Simulation summary

We ran rev-vdW-DF2 on hexagonal NbS4Ta in P63/mmc, no. 194 and found that its density of states within about 0.4 eV of the Fermi level is 0.544 states/eV per atom.